Simulation summary

NiCo₂Fe₄Mn₃ (space group Pmmm, no. 47)
functional: PBEsol
remark: doubtful
lattice constant a: 2.438 Å
lattice constant b: 3.480 Å
lattice constant c: 12.22 Å
density: 9.044 g/cm³
mean distance to the nearest neighbour: 2.428 Å
shortest distance between two atoms: 2.425 Å

δ′-Ti2N (space group I41/amd), Si substituting for Ti, 2.78% Si
functional: r2SCAN
lattice constant a: 4.123 Å
lattice constant c: 8.800 Å
mean distance from the doped site to its 3 nearest neighbours: 1.960 Å
change in volume per atom: -0.900 %

Al₈Mo₃ (space group C2/m, no. 12), point defect Pb_{Al} (site 4 of 4), sublattice concentration 1/24
functional: r2SCAN
lattice constant a: 9.232 Å
lattice constant b: 3.638 Å
lattice constant c: 10.20 Å
mean distance from the doped site to its 12 nearest neighbours: 2.861 Å
change in volume per atom: 2.430 %

AuIrTi (space group C2/m, no. 12)
functional: r2SCAN
lattice constant a: 9.569 Å
lattice constant b: 2.949 Å
lattice constant c: 7.259 Å

Bi₂Ba₂Se₅ (space group P3̄m1, no. 164), point defect Te_{Se} (next to 3 Bi), sublattice concentration 1/20
functional: r2SCAN+D3(BJ)
lattice constant a: 4.390 Å
lattice constant c: 17.37 Å
mean distance from the doped site to its 3 nearest neighbours: 3.072 Å
change in volume per atom: 1.071 %

RbSbF₃Br (space group P1̄, no. 2), point defect Ge_{Sb}, sublattice concentration 1/6
functional: HSE06
lattice constant a: 4.660 Å
lattice constant b: 7.753 Å
lattice constant c: 8.970 Å
mean distance from the doped site to its 3 nearest neighbours: 1.800 Å
change in volume per atom: -0.431 %

InAgGd (space group P6̄2m, no. 189)
functional: PBEsol
lattice constant a: 7.674 Å
lattice constant c: 4.044 Å
density: 9.178 g/cm³
mean distance to the nearest neighbour: 2.925 Å
mean distance from Gd to its 11 nearest neighbours: 3.239 Å

Ba2Nb13AgO18 (space group Fmm2)
functional: r2SCAN
lattice constant a: 8.296 Å
lattice constant b: 8.477 Å
lattice constant c: 25.16 Å